Computed values

We ran DFT (r2SCAN) on Fe3GaGe2 (space group P6/mmm) and found that its orientation-averaged linear CTE (100 K) is 6.3 ppm/K, its orientation-averaged linear CTE (200 K) is 10.2 ppm/K, its orientation-averaged linear CTE (300 K) is 11.3 ppm/K, its orientation-averaged linear CTE (400 K) is 11.8 ppm/K, its orientation-averaged linear CTE (500 K) is 12.1 ppm/K and its orientation-averaged linear CTE (700 K) is 12.4 ppm/K.